Computed values

When a surface Hf atom (bonded to 6 O, and to N of the adsorbate; 1.1 Å below the adsorbate-free surface's top heavy atom) beside intact adsorbed NH3 on HfO₂(1̄11) (monoclinic, clean surface) (surface coverage 0.76 nm⁻²) is calculated with HSE06 ΔSCF on r²SCAN+rVV10 geometries (remark: its lab check passed, but had no case like this; its calibration, in a metal, may not carry over; less sure for a transition metal in a compound), the core-level Hf 4f7/2 binding energy (from the vacuum level of the adsorbate-free surface, calibrated to one measured line) is 21.80 eV.